Calculated properties

Within r²SCAN+rVV10, BaSr2Sb2 (space group No. 164) is found to have a magnetic moment of 0.00 μB per atom.
Ca6SiN2Se (space group No. 65) was studied in HSE06, where its magnetic moment equals 0.00 μB per atom.
Within HSE06, RbBaBi (space group No. 62) is found to have a magnetic moment of 0.00 μB per atom.
Within HSE06, RbVMoO6 (space group No. 1) is found to have a magnetic moment of 0.00 μB per atom.